Q: What does r2SCAN give for a Si dangling bond (backed by three O) with added NH2 near the interface of SiO2 on Si0.5Ge0.5(001) strained to Si (3.2 Å deep in a-SiO₂, measured from interface 2) (remark: one site in one model; the site was built around H, so may be tight; a lower structure may be missing; its depth differs with its charge; not checked against measurements)?
A: The binding energy (positive if bound) relative to a free NH2 radical (charge 0 before and after) is 4.94 eV, the binding energy (positive if bound) relative to a free NH2 radical (Fermi level at the VBM of Si0.5Ge0.5) is 4.94 eV, the binding energy (positive if bound) relative to a free NH2 radical (Fermi level at mid-gap of Si0.5Ge0.5) is 4.94 eV and the binding energy (positive if bound) relative to a free NH2 radical (Fermi level at the CBM of Si0.5Ge0.5) is 4.94 eV.

Q: What does r2SCAN give for near-interface Ga dangling bond (N3 backbonds) + NH₂, SiO₂ on polar Al₀.₂₅Ga₀.₇₅N (0.6 Å inside Al₀.₂₅Ga₀.₇₅N from interface 1, where its (0001) metal face meets SiO₂) (remark: one site in one model; the site was built around H, so may be tight; a lower structure may be missing; the passivant also bonds to other atoms; its depth differs with its charge; not checked against measurements)?
A: The binding energy (positive if bound) relative to a free NH2 radical (charge 0 before and after) is 3.84 eV, the binding energy (positive if bound) relative to a free NH2 radical (Fermi level at the VBM of Al0.25Ga0.75N) is 1.56 eV, the binding energy (positive if bound) relative to a free NH2 radical (Fermi level at mid-gap of Al0.25Ga0.75N) is 2.91 eV and the binding energy (positive if bound) relative to a free NH2 radical (Fermi level at the CBM of Al0.25Ga0.75N) is 3.84 eV.